Computed values

Ca1 F1 O1 in No. 12 by optPBE-vdW -> Θ_D (elastic) 507.6 K
BaZrPbO5 in C2/c, -1% biaxial strain in the (100) plane by r2SCAN meta-GGA -> directionally averaged hole effective mass (harmonic mean) 0.746 mₑ, E_strained − E_unstrained 2.454 meV/atom, half-trace of the in-plane stress tensor (compression negative) -2.072 GPa
Nb3Ru4In in R-3m by vdW-DF3-opt2 -> DOS near E_F (about ±0.2 eV) 1.058 states/eV per atom
Cu1 Fe1 Zr3 in No. 69 by SOGGA -> calculated bandgap 0.00 eV